DFT results

crystal	symmetry	theory	result
Ni₆Ge₂B	No. 189	r²SCAN	average Bader volume of Ni 10.5 Å^3; average Bader volume of Ge 12.7 Å^3; average Bader volume of B 7.3 Å^3
Ni₂GaAl	No. 225	r²SCAN	reflectance at 450 nm 46 %; reflectance at 550 nm 31 %; reflectance at 633 nm 35 %; reflectance at 650 nm 36 %